Simulation summary

monoclinic Ag3 Br1 F4 Na2 (space group Cm) by r2SCAN => average distance from Ag to its 6 nearest neighbors 2.602 Å, average distance from Na to its 6 nearest neighbors 2.472 Å